With HISS, we obtain for an O vacancy with added 2 H near the interface of amorphous HfO2 on monolayer WSe2 (2.0 Å into the a-HfO2 from interface 1) (remark: one site in one model; the same calculation in HSE06 missed its lab check) a defect level (+2/0) above the valence band edge of monolayer WSe2 of 1.21 eV.